Computed values

According to HSE06 with r²SCAN's spin-orbit shift, a vertical HfSeS/In2Se3-oct heterostructure of monolayers has a theoretical lower sheet's gap of 1.50 eV and a theoretical upper sheet's gap of 1.41 eV. At the HSE06 with r²SCAN's spin-orbit shift level, a vertical In2Se3-tet/GaTe heterostructure of monolayers shows a theoretical lower sheet's gap of 2.11 eV and a theoretical upper sheet's gap of 1.50 eV.